First-principles data

We ran PBEsol on rescaled r2SCAN geometries on the Mg-N pair (Mg on Mo's site and interstitial N) in Mo (space group Im-3m) (108-site supercell) (remark: not checked against measurements; the interaction reaches far, so further shells and periodic images may matter; only an order of magnitude, with no vibrational entropy) and found that its log10 of the equilibrium pairing constant (the pairs' concentration over the product of the lone atoms', all per host atom, in dilute solution at 100 °C) is 8.4 and its log10 of the equilibrium pairing constant (the pairs' concentration over the product of the lone atoms', all per host atom, in dilute solution at 400 °C) is 4.9.